DFT results

Q: What does SevenNet-0 (machine-learned potential) give for HfWTi2C4 (space group C2/m)?
A: The B0 is 267 GPa.

Q: What does GGA-PBE give for GaAl2SbAs2 (space group I-4m2)?
A: The B0 is 58 GPa.

Task: estimate the MACE-MPA-0 (machine-learned potential) result for CoNi3Cu2Sn2 (space group Pm).
Answer: B0 146 GPa

Task: estimate the PET-OMat-S (machine-learned potential) result for CoNiAu2Sn4 (space group P2/m).
Answer: B0 93 GPa

Q: What does DFT-LDA give for CsCl-type TlI (space group Pm-3m)?
A: The B0 is 28 GPa.
As measured, TlI (Cmcm) has a bulk modulus of 17.1 GPa.

Task: estimate the MACE-MPA-0 (machine-learned potential) result for LaY3O6 (space group Pm).
Answer: B0 124 GPa

Q: What does DFT-LDA give for zinc-blende SnC (space group F-43m)?
A: The B0 is 131 GPa.

Task: estimate the MACE-MPA-0 (machine-learned potential) result for TiNb2MoC2 (space group Cm).
Answer: B0 217 GPa

Task: estimate the DFT-LDA result for SiGe (space group P63/mmc).
Answer: B0 84 GPa

Q: What does PBE+D3(BJ) give for cinnabar-type mercury selenide (at the lattice parameters of HgS)?
A: The B0 is 49 GPa.
When unstrained HgSe (zincblende, F-43m) is measured, the bulk modulus is 50 GPa.

Task: estimate the GGA-PBEsol result for tantalum monoxide (space group Pm-3m).
Answer: B0 284 GPa

Q: What does MACE-MPA-0 (machine-learned potential) give for In2GaAl2P5 (space group Cm)?
A: The B0 is 83 GPa.